Q: What does r2SCAN+rVV10 give for Nb2Se3S (P3m1)?
A: The shear modulus is 27.9 GPa, the tensile modulus is 69.8 GPa, the negative ratio of transverse to axial strain is 0.25, the crystal density is 5.82 g/cm³, the inverse volume compressibility is 35.6 GPa and the universal anisotropic index is 3.7.

In the lab, CdFe2O4 (Fd-3m) shows a density of 5.76 g/cm³ (spinel, X-ray density).
Q: What does r2SCAN+U give for cadmium iron oxide spinel ferrite?
A: The shear modulus is 51.0 GPa, the tensile modulus is 139 GPa, the negative ratio of transverse to axial strain is 0.36, the crystal density is 5.75 g/cm³, the inverse volume compressibility is 170 GPa and the universal anisotropic index is 1.2.

Task: estimate the r2SCAN+rVV10 result for C17H16N2S (P-1).
Answer: shear modulus 6.2 GPa, tensile modulus 16.0 GPa, negative ratio of transverse to axial strain 0.29, crystal density 1.34 g/cm³, inverse volume compressibility 11.9 GPa and universal anisotropic index 3.7

Q: What does r2SCAN+rVV10 give for silver chromium thiophosphate (P2/c)?
A: The shear modulus is 16.4 GPa, the tensile modulus is 42.1 GPa, the negative ratio of transverse to axial strain is 0.28, the crystal density is 3.39 g/cm³, the inverse volume compressibility is 26.2 GPa and the universal anisotropic index is 3.6.